With DFT (r2SCAN), we obtain for boron arsenate (space group C222_1, No. 20) a total magnetic moment per atom of 0.0 μ_B/atom.
With DFT (r2SCAN), we obtain for the (0001) surface plane of ZnWN2 (space group P6_3mc, No. 186) (remark: may be polar) a specific surface energy of 1.7 J/m².